First-principles data

We ran harmonic transition-state theory on optB88-vdW//rev-vdW-DF2 on the reaction CH2CHC* → CHCHC* + H* on Ir(211) (remark: the same calculation in rev-vdW-DF2 missed its lab check on barriers) and found that its log10 kf(200 °C) in s⁻¹ is 11.2, its log10 kf(300 °C) in s⁻¹ is 11.6, its log10 kf(400 °C) in s⁻¹ is 11.8 and its log10 of the reverse rate constant in s⁻¹ at 300 °C, per site at unit coverages is 5.7.

We ran harmonic transition-state theory on rev-vdW-DF2 on cyclo[C(CCH3)CHCH(O)CHCH](ads) + O(ads) → cyclo[C(CCH2)CHCH(O)CHCH](ads) + OH(ads) on Ru(10-11) (remark: this method missed its lab check on barriers) and found that its 200 °C forward rate constant per site at unit coverages, log10(k/s⁻¹) is -0.7, its 300 °C forward rate constant per site at unit coverages, log10(k/s⁻¹) is 1.6, its 400 °C forward rate constant per site at unit coverages, log10(k/s⁻¹) is 3.2 and its log10 of the reverse rate constant in s⁻¹ at 300 °C, per site at unit coverages is 3.9.

When fluorine-assisted abstraction CH3CH2OH* + F* → CH3CH2O* + HF* on Mo(110) precovered with 10.7 F per nm² (surface cell area 1.12 nm²) is calculated with harmonic transition-state theory on RPBE//rev-vdW-DF2 (remark: the layer rearranges into a higher form than its reference, and a lower one may exist; the layer has a lower arrangement that the search missed), the 200 °C forward rate constant per site at unit coverages, log10(k/s⁻¹) is 4.3, the 300 °C forward rate constant per site at unit coverages, log10(k/s⁻¹) is 6.0 and the 400 °C forward rate constant per site at unit coverages, log10(k/s⁻¹) is 7.2.

We ran harmonic transition-state theory on RPBE//rev-vdW-DF2 on the reaction Al(hfac)(CH3)* → Al(CH3)* + hfac* on Rh(211) (hfac: hexafluoroacetylacetonate) and found that its log10 kf(200 °C) in s⁻¹ is 2.7, its log10 kf(300 °C) in s⁻¹ is 4.7, its log10 kf(400 °C) in s⁻¹ is 6.1 and its log10 of the reverse rate constant in s⁻¹ at 300 °C, per site at unit coverages is 10.5.